Calculated properties

LAK on r2SCAN geometries gives bulk InAs (F-43m) in which 3.7% of the arsenic sites are occupied by germanium (impurity density 6.6×10²⁰ cm⁻³) (periodic dopant array, charge state q = 0, cell fixed to the undoped r2SCAN+rVV10 lattice, no SOC) (remark: not checked against measurements) a depth of the Fermi level below the VBM of 0.191 eV and an energy difference between the conduction band edge and the Fermi level (E$_c$ − E$_F$) of 0.703 eV.
LAK on r2SCAN+rVV10 geometries predicts that hexagonal 2H-MoS$_2$ (P63/mmc) with S sites 2.08% occupied by P (7.7×10²⁰ dopants/cm³) (layered bulk, neutral dopants in a periodic supercell, undoped r2SCAN+rVV10 lattice parameters, without SOC) (remark: not checked against measurements) has a depth of the Fermi level below the VBM (pristine host, same hole density, compensating jellium) of 0.385 eV.
r2SCAN on r2SCAN+rVV10 geometries predicts that hexagonal 2H-MoTe$_2$ (P63/mmc) with Mo sites 3.12% occupied by Ta (4.1×10²⁰ dopants/cm³) (layered bulk, neutral dopants in a periodic supercell, undoped r2SCAN+rVV10 lattice parameters, without SOC) (remark: not checked against measurements) has a valence band maximum minus Fermi energy for the pristine crystal with an equal number of holes in the rigid-band picture of 0.121 eV and a Fermi-level DOS of the undoped crystal in the rigid-band approximation (RBA) at the same hole density p of 7.3e+21 per eV per cm³.
LAK on r2SCAN geometries predicts that indium-doped Si$_3$Ge (P-4m2) containing 7.5×10²⁰ cm⁻³ of substitutional In_Si (2.08% of that sublattice) (ordered alloy, periodic array of neutral dopants, site beside 2 Si and 2 Ge, at the undoped r2SCAN lattice, site symmetry mm2, no spin-orbit coupling) (remark: not checked against measurements; another form is close in energy, and other methods may prefer it) has a valence band maximum minus Fermi energy for the pristine crystal with an equal number of holes in the rigid-band picture of 0.279 eV and a Fermi-level DOS of the undoped crystal in the rigid-band approximation (RBA) at the same hole density p of 4.5e+21 per eV per cm³.
r2SCAN gives diamond (Fd-3m) with B_C defects at a concentration of 2.8×10²¹ cm⁻³ (site fraction 1.56%) (neutral dopants on a regular lattice, r2SCAN cell of the dopant-free crystal, SOC off) (remark: not checked against measurements) a depth of the Fermi level below the VBM of 0.502 eV and an energy difference between the conduction band edge and the Fermi level (E$_c$ − E$_F$) of 4.711 eV.
TASK on r2SCAN geometries gives cubic SiC (3C, F-43m) with 6.25% of the carbon atoms replaced by boron (3.0×10²¹ cm⁻³) (neutral dopants on a regular lattice, r2SCAN cell of the dopant-free crystal, SOC off) (remark: not checked against measurements) a depth of the Fermi level below the VBM (pristine host, same hole density, compensating jellium) of 0.273 eV.
HSE06 on r2SCAN geometries gives aluminum-doped Si$_3$Ge (P-4m2) containing 3.8×10²⁰ cm⁻³ of substitutional Al_Ge (3.12% of that sublattice) (ordered alloy, periodic dopants in charge state q = 0, undoped lattice parameters from r2SCAN, w/o SOC) (remark: not checked against measurements) a depth of the Fermi level below the VBM of 0.179 eV and an energy difference between the conduction band edge and the Fermi level (E$_c$ − E$_F$) of 1.030 eV.
TASK on r2SCAN geometries gives InAs (F-43m) with Be on 6.25% of the In sites (1.1×10²¹ cm⁻³) (periodic array of neutral dopants, at the undoped r2SCAN+rVV10 lattice, no spin-orbit coupling) (remark: not checked against measurements) a depth of the Fermi level below the VBM (pristine host, same hole density, compensating jellium) of 0.290 eV.